DFT results

| crystal | symmetry | theory | remark | net magnetic moment μ [μ_B/atom] |
|---|---|---|---|---|
| TiFeB2 | Pmn2_1, No. 31 | r²SCAN | not the ground state | 0.47 |